DFT results

When Ta4SeS (001) (#99) is calculated with r²SCAN+rVV10, the surface energy σ is 0.3 J/m2. When Y3ScS6 (10-1) (#11) is calculated with r²SCAN+rVV10, the surface energy σ is 0.9 J/m2. When CuMg2InS4 (211) (#121) is calculated with r²SCAN+rVV10, the surface energy σ is 0.8 J/m2. When the (01-15) surface of SrSn3Te4 (R-3m) is calculated with r²SCAN+rVV10, the surface energy σ is 0.4 J/m2. We ran DFT-r2SCAN on brownmillerite-type Ca2Al2O5 (110) (remark: may be polar) and found that its surface energy σ is 2.3 J/m2. When the (100) surface of CuSc2Se4 (Fd-3m) is calculated with r²SCAN+rVV10, the surface energy σ is 0.7 J/m2. When Au2ZnAl2 (102) (#59) is calculated with DFT-r2SCAN, the surface energy σ is 1.0 J/m2. We ran DFT-r2SCAN on the (310) surface of C16 Zr2Ni (I4/mcm) (no spin) and found that its surface energy σ is 1.9 J/m2. When the (112) surface of beta-TaON (P21/c) is calculated with r²SCAN+rVV10, the surface energy σ is 2.0 J/m2. We ran DFT-r2SCAN on the (132) surface of C5N4 (I-4) (remark: may be polar) and found that its surface energy σ is 2.3 J/m2. When the (107) surface of Ta3W4 (I4/mmm) is calculated with DFT-r2SCAN, the surface energy σ is 3.1 J/m2. We ran DFT-r2SCAN on the (120) surface of Ga5P3Te3 (Pmm2) and found that its surface energy σ is 0.6 J/m2. When Cu2TeSe3 (001) (#9) is calculated with DFT-r2SCAN (remark: may be polar), the surface energy σ is 0.1 J/m2. When ZnSiAsP (013) (#24) is calculated with r²SCAN+rVV10, the surface energy σ is 1.1 J/m2. We ran DFT-r2SCAN on SrLaZnRuO6 (011) (#4) and found that its surface energy σ is 1.2 J/m2. When L21 Fe2TiGa (210) is calculated with DFT-r2SCAN (remark: perhaps lowered by a distortion), the surface energy σ is 1.9 J/m2.